Compound	System	Method	Remark	Result
Si0.5Ge0.5(100)(2×1) with one F per dimer atom	etch step F(g) → F (on its neighbour Si), with none of the surface's bonds parted, though Ge-Si is stretched to 3.0 Å (the first reaction of F• near the Si-Si back bond of (*GeF)(*Si)2SiF), near the site: one Si atom starts bonded to Si at 2.35, Ge at 2.39, Ge at 2.40, Ge at 2.40 Å, 1.22 nm² cell	rev-vdW-DF2//r²SCAN+rVV10	not checked against measurements; its electronic state is in doubt; one random arrangement of the alloy	reaction energy relative to the separated reactants -3.97 eV
reaction Zr(CH3)CpCl2* → ZrCpCl2* + CH3* on Al-terminated D023-ZrAl3(110)	-	rev-vdW-DF2	this method puts whole depositions too far uphill	surface reaction energy ΔE, each adsorbate in its own cell -0.49 eV
reaction Al(CH3CH(CH2)CH3)* → Al* + CH3CH(CH2)CH3* on Al/Cu-terminated η2-CuAl(001) (axes b < c < a)	-	r²SCAN+rVV10//rev-vdW-DF2	this method puts whole depositions too far uphill	surface reaction energy ΔE, each adsorbate in its own cell -0.19 eV
α-cristobalite SiO2(101) with 4.9 single silanols per nm²	etch step (*O)2SiCl2 + HCl(g) + H2O(g) → (*O)SiCl3 + *OH + H2O(g) (HCl breaking the Si-O back bond, with H2O as the proton's relay; once the site has reacted with 1 HCl), 1.63 nm² cell	RPBE//r²SCAN+rVV10	not checked against measurements	overall reaction energy (isolated reactants to isolated products) 0.99 eV; ΔE_rxn (separated reactants → separated products, best site found) 0.19 eV; energy of reaction from infinitely separated reactants to surface-bound products prior to desorption 0.73 eV
GeS2 (amorphous)	reaction Ge-S + HBr → Ge-Br + H-S of one molecule with one Ge-S bond, attack at the Ge of one GeS4 unit, 2.21 Å bond taken as typical, leaving S shared by 2 Ge with a bridging angle of 98°	rev-vdW-DF2 on r²SCAN+rVV10 geometries	the same calculation in r2SCAN+rVV10 missed its lab check on reaction energies; a learned potential made the glass; other bonds change too	energy of the product minus that of the free molecule plus the empty glass -0.09 eV
fluorine-passivated α-Al2O3(0001) with 15.3 fluorine atoms per nm²	ligand transfer F* + SiCl4 → Cl* + SiFCl3, which hands Cl to a top Al atom (originally bonded to 3 O and 3 F; already with 2 Cl in place of as many F), surface unit cell of 1.37 nm²	HSE06-D3(BJ)//r²SCAN+rVV10	not checked against measurements; a surface atom is also pulled from its site	energy change from the separated reactants to the products as adsorbed, desorption not included 1.25 eV
the reaction CH3NH* → CH2NH* + H* on Al/Ru-terminated RuAl(110)	-	RPBE//rev-vdW-DF2	not checked against measurements	surface reaction energy ΔE, each adsorbate in its own cell -0.16 eV
surface step Rh(acac)3* + O* → Rh(acac)2* + CH3C(O)2CHC(CH3)O* on the rhodium (100) surface	acac: acetylacetonate	optB88-vdW//rev-vdW-DF2	this method puts whole depositions too far uphill	surface reaction energy ΔE, each adsorbate in its own cell -1.05 eV
decomposition of surface-bound H2O2 to surface-bound OOH and H on Ir(111) with 7.8 coadsorbed CO per nm²	1.03 nm² surface supercell	rev-vdW-DF2	not checked against measurements; the layer rearranges into a higher form than its reference, and a lower one may exist; an adsorbed state may be short-lived	surface reaction energy ΔE, each adsorbate in its own cell 0.11 eV
reaction CH3NC* → CH3N* + C* on Sc/Si-terminated ScSi(010) (axes c < a < b)	-	RPBE//rev-vdW-DF2	not checked against measurements	surface reaction energy ΔE, each adsorbate in its own cell 0.86 eV
SnF4(001)	ligand transfer F* + BCl3 → Cl* + BFCl2, which hands Cl to a top Sn atom (originally bonded to 6 F; already with 2 Cl in place of as many F), 1.65 nm² cell	RPBE//r²SCAN+rVV10	not checked against measurements; the product has a lower form	overall reaction energy, separated reactants to separated products -0.73 eV
hydrogen-terminated 4H-SiC(0001) surface	reaction SiH2(g) + H* → SiH3* (insertion in a surface bond) at a surface Si atom, surface cell area 0.98 nm²	HSE06-D3(BJ)//r²SCAN+rVV10	not checked against measurements; a structure isn't fully relaxed	E(product, best site found) − E(separated reactants) -2.76 eV